Calculated properties

Zn24S23 [Pm]
functional: r2SCAN meta-GGA
ρ: 4.17 g/cm3
energy relative to the most stable decomposition products: 33 meV per atom
E_coh: 3.13 eV per atom

Cu₂CdSn₃S₈ [P4₃32], spin polarisation off
functional: r2SCAN+rVV10
ρ: 4.93 g/cm3
E_coh: 3.73 eV per atom